First-principles data

mono-F-terminated Si(100)-(2×1) (one F bonded to each dimer atom), etch step (*Ge)SiF3 → *GeF + SiF2(g) (SiF2 leaving; once the site has reacted with 2 F2; Ge in place of three of the site's Si neighbours), simulation cell with a 1.18 nm² cross-section parallel to the surface | RPBE//r2SCAN+rVV10 (remark: r2SCAN+rVV10 missed its lab check on barriers; a higher saddle may lie on the way; the saddle may be that of another motion) | activation energy barrier 2.17 eV | reverse barrier from an intermediate 1.09 eV | effective activation energy Ea,eff (largest uphill climb from any state to a later one, desorption included) 2.28 eV
dried amorphous SiO2 with 1.4 × 10¹⁴ free OH/cm² and strained, exposed surface Si, reaction PH2(tBu) → C4H10P* + H* (by P-H scission, with the H going to the surface's O, opening one of the surface's Si-O bonds; PH2(tBu) = (tert-butyl)phosphine), cell footprint 1.45 nm² | ωB97M-V//r2SCAN+rVV10 (remark: r2SCAN+rVV10 missed its lab check on barriers; one patch of a glass that a learned potential made; the slab has a lower form) | energy barrier with respect to the adsorbed state 1.10 eV | transition-state level, with the zero of energy at the separated reactants -0.10 eV